Calculated properties

Task: estimate the SevenNet-l3i5 (machine-learned potential) result for PbTiZrO2 (Cmcm) (remark: doubtful: it relaxed to a cell whose proportions differ from the given one's by over 8%).
Answer: ΔE_f -1.90 eV atom⁻¹

Task: estimate the LDA result for MoTiW2Te8 (Pmm2) (remark: doubtful: it includes the strain energy of another functional's geometry).
Answer: ΔE_f -0.23 eV atom⁻¹

Q: What does PET-OMat-S (machine-learned potential) give for Sn3As2SeS5 (P1)?
A: The ΔE_f is -0.26 eV atom⁻¹.

Task: estimate the BEEF-vdW result for Fe6SnGe (P4/mmm).
Answer: ΔE_f 0.01 eV atom⁻¹

Task: estimate the r²SCAN result for ZnSrBa2S4 (P2/m).
Answer: ΔE_f -1.84 eV atom⁻¹

Task: estimate the BEEF-vdW result for PtAg7 (Fm-3m).
Answer: ΔE_f -0.01 eV atom⁻¹

Task: estimate the rev-vdW-DF2 result for NbTiZr2N4 (I4/mmm) (remark: doubtful: it includes the strain energy of another functional's geometry).
Answer: ΔE_f -1.79 eV atom⁻¹

Task: estimate the PBEsol+D3(BJ) result for Ag2Cd2I3Cl3 (Cm).
Answer: ΔE_f -0.74 eV atom⁻¹